Simulation summary

[DFT (PBEsol)] otherwise H-terminated Si(110), band of the Si-H stretch of SiH bonded to three Si (2 modes per cell) at the reacting site after the step Cl* + H* → HCl(g) (at two bonded surface atoms (Ge-Cl and Ge-H)), simulation cell of 1.3 nm² (remark: the product may have lower forms): intensity-weighted centroid of the harmonic frequencies = 2078 1/cm